Calculations on V3BC2 [C2/m] with r²SCAN yield a calculated band gap of 0.00 eV.

Calculations on Cu$_5$FeRh$_6$O$_{13}$ [P3m1] with r²SCAN+U (remark: the magnetic order is undecided) yield a magnetic moment per atom of 0.00 μB/atom.

With r²SCAN, we obtain for scandium(III) selenide (Sc$_2$Se$_3$) [R$\bar{3}$c] a volume per atom of 24.3 Å3/atom.

Calculations on Yb2Si [Fm-3m] with r²SCAN yield a heat of formation of -0.54 eV/atom.

Calculations on strontium diazenide (SrN$_2$) [C2/c] with r²SCAN yield a ρ of 4.16 g/cm3, an E$_{hull}$ (compound itself excluded from the hull) of 10 meV per atom, an E$_{coh}$ per atom of 4.44 eV/atom and a N(E$_F$) of 0.15 per eV per atom.

Calculations on a (101)-oriented Mo$_3$Co$_4$ZnGe$_4$ surface [I$\bar{4}$2m] (spin-paired calculation) with r²SCAN+rVV10 yield an E$_{surf}$ of 2.57 J/m^2.

With r²SCAN, we obtain for Nb5GaSb2 [I4/mcm] a volume per atom of 18.3 Å3/atom.

Calculations on ZrGaSi$_2$ [I4/mmm] with r²SCAN yield a heat of formation of -0.27 eV/atom.

With r²SCAN, we obtain for the (01-12) surface of Fe7Al [R-3m] a workfunction of 4.71 eV.

With r²SCAN, we obtain for V$_4$CrRh [Cm] a volume per atom of 13.1 Å3/atom.

Calculations on NaBaCd2GeBi [P21/m] with r²SCAN+rVV10 yield a magnetic moment per atom of 0.00 μB/atom.

With r²SCAN+U, we obtain for Y$_4$MnN$_5$ [C2/m] a largest atomic magnetic moment of 3.24 μ_B, a μ$_{0M}$ of 0.00 T and an energy of the lowest non-ferromagnetic order relative to the ferromagnetic state of -159 meV per magnetic atom.